compound, space group, theory, remark, result
CaCdC2O6, "R-3, No. 148", DFT (PBEsol), -, lowest zone-center optical phonon frequency (negative if imaginary) 95.75 cm^-1; direction-averaged optical dielectric constant 3.095; isotropically averaged refractive index n(λ → ∞) 1.759; birefringence n∥ − n⊥ relative to the optic axis -0.227
PbHgSSe, "R-3m, No. 166", PET-MAD-S 1.6 (machine-learned potential), -, lowest zone-center optical phonon frequency (negative if imaginary) -63.45 cm^-1
Ti2MnPt2CuAl2, "P-4m2, No. 115", MACE-MPA-0 (machine-learned potential), -, lowest zone-center optical phonon frequency (negative if imaginary) 56.35 cm^-1
Li3Hg2In3Se8, "P-4, No. 81", PET-OMat-S (machine-learned potential), -, lowest zone-center optical phonon frequency (negative if imaginary) 22.72 cm^-1
GdC2, C2/m, hybrid DFT (HSE06), -, lowest zone-center optical phonon frequency (negative if imaginary) 109.2 cm^-1
MoCr4In, F-43m, PET-OMat-S (machine-learned potential), -, lowest zone-center optical phonon frequency (negative if imaginary) 166.0 cm^-1
AgCd2InSe4, "I-42m, No. 121", PET-OMAD-S+D3(BJ) (machine-learned potential), -, lowest zone-center optical phonon frequency (negative if imaginary) 30.07 cm^-1
Mg6S5Se, "C222, No. 21", PET-OMat-S (machine-learned potential), -, lowest zone-center optical phonon frequency (negative if imaginary) 88.97 cm^-1
HfCr4In3, P4/mmm, PET-OMat-S (machine-learned potential), -, lowest zone-center optical phonon frequency (negative if imaginary) 68.59 cm^-1
TiTaNbCo, "F-43m, No. 216", hybrid DFT (HSE06), "doubtful: a missing or small moment may come from starting with too little spin, or none", lowest zone-center optical phonon frequency (negative if imaginary) 171.1 cm^-1
Cr2CoB2, Immm, PET-OMat-S (machine-learned potential), -, lowest zone-center optical phonon frequency (negative if imaginary) 213.9 cm^-1
LiZn2GaO4, "I-42m, No. 121", DFT (PBEsol), -, lowest zone-center optical phonon frequency (negative if imaginary) 149.0 cm^-1; direction-averaged optical dielectric constant 3.999; isotropically averaged refractive index n(λ → ∞) 2.000
Ba5Mg, "C2/m, No. 12", hybrid DFT (HSE06), -, lowest zone-center optical phonon frequency (negative if imaginary) 36.04 cm^-1
TaMo7, "P4/mmm, No. 123", PET-MAD-S 1.6 (machine-learned potential), -, lowest zone-center optical phonon frequency (negative if imaginary) 115.4 cm^-1
Cs2NaNbOCl5, I4mm, SevenNet-0 (machine-learned potential), -, lowest zone-center optical phonon frequency (negative if imaginary) 11.85 cm^-1
Ag7Cu, Cmmm, EAM (force field), -, lowest zone-center optical phonon frequency (negative if imaginary) 69.35 cm^-1